Calculations on diffusion of the interstitial N along the Σ3 (112)[1-10] symmetric tilt grain boundary in CsCl-type NiAl with r²SCAN (remark: not checked against measurements) yield a point-defect segregation energy from bulk NiAl (negative if exothermic) of -0.69 eV.

With r2SCAN+rVV10, we obtain for diffusion of the Al vacancy along the coincidence interface of NiAl(110) with two sheets of graphene (matched at 9:20 surface cells, rotated by 30°, graphene strained by 0.8% and -1.2%) (remark: the same calculation in r2SCAN missed its lab check; an idealized interface) a point-defect segregation energy from bulk NiAl (negative if exothermic) of 0.13 eV.

Calculations on diffusion of the Al self-interstitial along the coincidence interface of NiAl(110) with Ru(0001) (matched at 8:15 surface cells, rotated by 30°, Ru strained by -0.2% and -2.2%) with RPBE (remark: the same calculation in r2SCAN missed its lab check; an idealized interface; the defect's lowest form includes an antisite, and might come apart) yield a point-defect segregation energy from bulk NiAl (negative if exothermic) of -2.86 eV.

With r²SCAN, we obtain for diffusion of the Al self-interstitial along the metastable form of the coincidence interface of NiAl(110) with N-terminated wurtzite AlN(000-1) (8:11 coincidence cell, rotation angle 12.4°, AlN strained by 3.7% and -2.7%) (remark: this method missed its lab check; an idealized interface; the defect's lowest form includes an antisite, and might come apart; the clean interface may be only metastable) a point-defect segregation energy from bulk NiAl (negative if exothermic) of -5.69 eV.